Simulation summary

Crystal; Space group; Case; Theory; Remark; Result
Fe2CoNiB4; Pm; 1 + 1 superlattice; AM05; doubtful: the average over energy may be far from the value at the Fermi level itself, and can even change the other way; spin polarisation near the Fermi level -39.23 %
SnPbZrRuO6; R3m; 2 + 2 superlattice; PBE; doubtful; spin polarisation near the Fermi level -66.89 %
SrCaScReO6; F-43m; 1 + 1 superlattice; r²SCAN; doubtful; "spin polarisation near the Fermi level 87.83 %; maximum atom-resolved spin moment 1.558 Bohr magnetons"
FeCoB2; Pmn21; -; AM05; doubtful: the average over energy may be far from the value at the Fermi level itself, and can even change the other way; spin polarisation near the Fermi level -50.47 %
Co2Zn2O2TeSe; P3m1; 1 + 1 superlattice; LAK; -; "spin polarisation near the Fermi level -67.17 %; maximum atom-resolved spin moment 2.544 Bohr magnetons"
Co2Pt2CuNi; Pmm2; 1 + 1 superlattice; LDA; -; "spin polarisation near the Fermi level -57.71 %; maximum atom-resolved spin moment 1.860 Bohr magnetons"
VGeSe4; P-3m1; 2 + 2 superlattice; PBE+D3(BJ); -; "spin polarisation near the Fermi level 44.65 %; maximum atom-resolved spin moment 1.121 Bohr magnetons"
Sr2ScReO6; Fm-3m; -; WC; doubtful; "spin polarisation near the Fermi level 15.21 %; maximum atom-resolved spin moment 0.337 Bohr magnetons"
BaSrTiRuO6; P4/mmm; 2 + 2 superlattice; LDA; -; spin polarisation near the Fermi level 0.37 %